Compound & Symmetry & Theory & Mean distance from Na to its 4 nearest neighbours [Å] & Mean distance from Li to its 4 nearest neighbours [Å] \\
\hline
LiNaGe$_2$Si$_2$N$_6$ & Cm & PBE & 2.335 & 2.313 \\